First-principles data

1. O₈Ta₃W (Cmmm), (010) slab, slab thickness = 7.1 Å: PBE surface energy per unit area 1.1 J m-2
2. indium sesquioxide (C2/m), (100) slab, slab thickness = 17.4 Å: r2SCAN surface energy per unit area 1.0 J m-2
3. L11 CuNi, (112̄0) slab, slab thickness = 4.9 Å: r2SCAN (remark: doubtful: it includes the strain energy of another functional's geometry) surface energy per unit area 2.2 J m-2
4. Bi2Se (P-3m1), (10-10) surface, 7.2 Å film: r²SCAN+D3(BJ)-ATM (remark: doubtful: it includes the strain energy of another functional's geometry) surface energy per unit area 0.5 J m-2
5. B2 HfOs, (110) slab, slab thickness = 6.8 Å: PBE (remark: doubtful: it includes the strain energy of another functional's geometry) surface energy per unit area 2.6 J m-2
6. Al₃NiPt (P3m1), (112̄0) slab, slab thickness = 6.2 Å: PBEsol (remark: doubtful: it includes the strain energy of another functional's geometry) surface energy per unit area 1.8 J m-2
7. AsGa₃P₂ (Cmc2₁), (100) slab, slab thickness = 5.8 Å: PET-OMat-S (machine-learned potential) surface energy per unit area 0.7 J m-2
8. PVZr (Pnma), (100) slab, slab thickness = 9.8 Å: PBEsol surface energy per unit area 2.6 J m-2
9. InLi₃ (Fm3̄m), (110) slab, slab thickness = 9.4 Å: r2SCAN (remark: doubtful: it includes the strain energy of another functional's geometry) surface energy per unit area 0.7 J m-2
10. AgBiS (Pnma), (010) surface, 8.8 Å film: PBE surface energy per unit area 0.3 J m-2
11. CoGePtSi (Pmn2₁), (100) slab, slab thickness = 3.5 Å: optB86b-vdW (remark: doubtful: it includes the strain energy of another functional's geometry) surface energy per unit area 1.6 J m-2
12. CoNi2Si6 (Immm), (100) surface, 7.6 Å film: PBEsol surface energy per unit area 1.6 J m-2
13. AlGaNi₂ (Fm3̄m), (110) slab, slab thickness = 4.1 Å: PBEsol surface energy per unit area 1.6 J m-2
14. InTl (R3̄m), (112̄0) slab, slab thickness = 8.7 Å: PET-OMat-S (machine-learned potential) surface energy per unit area 0.3 J m-2
15. Fe3Co2Ni (P4/mmm), (110) surface, 6.1 Å film: PBEsol (remark: doubtful: it includes the strain energy of another functional's geometry) surface energy per unit area 2.7 J m-2
16. Ta2NbSi6 (C222), (001) surface, 6.6 Å film: PBEsol (remark: doubtful: it includes the strain energy of another functional's geometry) surface energy per unit area 2.6 J m-2
17. AuBe (P213), (001) surface, 7.0 Å film: PET-MAD-S 1.6 (machine-learned potential) surface energy per unit area 1.2 J m-2
18. PbSi₇ (R3m), (112̄0) slab, slab thickness = 3.9 Å: PBEsol surface energy per unit area 0.9 J m-2
19. CSi₄ (C2/m), (010) slab, slab thickness = 5.2 Å: r2SCAN surface energy per unit area 1.3 J m-2
20. CoFe (Pm3̄m), (110) slab, slab thickness = 7.7 Å: PBE (remark: doubtful: it includes the strain energy of another functional's geometry) surface energy per unit area 1.7 J m-2
21. tetragonal tungsten disilicide, (001) slab, slab thickness = 7.8 Å: PET-OMAD-S (machine-learned potential) surface energy per unit area 2.5 J m-2
22. bcc iron (Im3̄m), (111) slab, slab thickness = 8.1 Å: EAM (force field) surface energy per unit area 2.0 J m-2 [lab value: Fe (bcc, Im-3m): mean surface energy 2.1 J/m²]
23. wurtzite cuprous chloride (P6₃mc), (101̄0) slab, slab thickness = 9.7 Å: PBEsol surface energy per unit area -0.1 J m-2
24. CoWP (Pnma), (001) surface, 6.7 Å film: PBEsol surface energy per unit area 2.9 J m-2